crystal & symmetry & system & method & result \\
\hline
ordered Cs$_{0.5}$K$_{0.5}$NaTe & P4mm & -1.2% (110) biaxial strain & PET-OMat-S (machine-learned potential) & energy relative to the unstrained structure 1.067 meV atom⁻¹; average in-plane normal stress (+ tensile, − compressive) -0.370 GPa \\
hexagonal chromium disilicide & - & -1.5% equibiaxial strain in (0001), other strain components zero & GGA-PBEsol & energy relative to the unstrained structure 8.681 meV atom⁻¹; average in-plane normal stress (+ tensile, − compressive) -8.339 GPa \\
Se & P3121 & +1.5% shear strain between [11-20] and [0001] & rev-vdW-DF2 & energy relative to the unstrained structure 0.597 meV atom⁻¹; shear stress 0.509 GPa \\
ordered Sn$_{0.25}$Si$_{0.75}$ & Pmmn & -1.5% strain applied along the [010] axis & GGA-PBEsol & energy relative to the unstrained structure 2.073 meV atom⁻¹; uniaxial stress (tension positive) -1.886 GPa \\
titanite-type CaGe2O5 & C2/c & +2% biaxial strain in the (001) plane, other dimensions held & rigid-ion Morse (force field) & energy relative to the unstrained structure 8.996 meV atom⁻¹; average in-plane normal stress (+ tensile, − compressive) 5.788 GPa \\
K$_3$HCl$_2$ & P-3m1 & +1.5% strain along [11-20], no Poisson relaxation & r2SCAN meta-GGA & energy relative to the unstrained structure 0.537 meV atom⁻¹; uniaxial stress (tension positive) 0.396 GPa \\
RbIn$_4$I$_5$ & I4/m & +2.25% equibiaxial strain in (001), other strain components zero & r2SCAN meta-GGA & energy relative to the unstrained structure 4.818 meV atom⁻¹; average in-plane normal stress (+ tensile, − compressive) 0.709 GPa \\
stannite copper zinc tin sulfide & - & +2.25% strain along [100], no Poisson relaxation & N12 & energy relative to the unstrained structure 2.479 meV atom⁻¹; uniaxial stress (tension positive) 2.232 GPa \\
LuCoH$_6$ & R-3m & +2.25% (0001) biaxial strain & PET-OMAD-S+D3(BJ) (machine-learned potential) & energy relative to the unstrained structure 6.212 meV atom⁻¹; average in-plane normal stress (+ tensile, − compressive) 5.544 GPa \\
rhombohedral barium bismuthate & - & -1.6% strain applied along the [0001] axis & r2SCAN+D3(BJ) & energy relative to the unstrained structure 1.768 meV atom⁻¹; uniaxial stress (tension positive) -2.174 GPa \\
NaLuPo2 & R-3m & +2.4% uniaxial strain along [11-20] & vdW-DF-C09 & energy relative to the unstrained structure 2.996 meV atom⁻¹; uniaxial stress (tension positive) 1.232 GPa \\
kesterite Cu$_2$ZnGeTe$_4$ & - & +0.5% (110) biaxial strain & r2SCAN meta-GGA & energy relative to the unstrained structure 0.448 meV atom⁻¹; average in-plane normal stress (+ tensile, − compressive) 0.526 GPa \\
Zn$_6$S$_3$Se$_2$Te & P3m1 & +1.5% equibiaxial strain in (0001), other strain components zero & DFT-LDA & energy relative to the unstrained structure 4.988 meV atom⁻¹; average in-plane normal stress (+ tensile, − compressive) 2.413 GPa \\
SrCa$_5$O$_6$ & C2/m & -1.5% (001) biaxial strain & rigid-ion Morse (force field) & energy relative to the unstrained structure 3.438 meV atom⁻¹; average in-plane normal stress (+ tensile, − compressive) -2.641 GPa \\
AcAgOSe & P4/nmm & +1% biaxial strain in the (110) plane & GGA-PBEsol & energy relative to the unstrained structure 1.533 meV atom⁻¹; average in-plane normal stress (+ tensile, − compressive) 1.186 GPa \\
φ-AgIn$_2$ & I4/mcm & -3% equibiaxial strain in (001), other strain components zero & PET-MAD-S 1.6 (machine-learned potential) & energy relative to the unstrained structure 16.61 meV atom⁻¹; average in-plane normal stress (+ tensile, − compressive) -4.260 GPa \\